First-principles data

r²SCAN run on CaMg2Zn9 [C2/m, #12] finished: lattice parameter along the a axis = 9.066 Å, cell length b = 5.216 Å, c lattice constant = 8.874 Å
r²SCAN run on NiAs-type aluminium phosphide [P63/mmc, #194], nitrogen on the phosphorus site (N_P), substituted fraction x = 1/24 finished: lattice parameter along the a axis = 3.572 Å, c lattice constant = 5.705 Å, doped-site bond distance d_avg, averaged over the 6 nearest neighbours = 2.347 Å, relative change in mean atomic volume = -0.817 %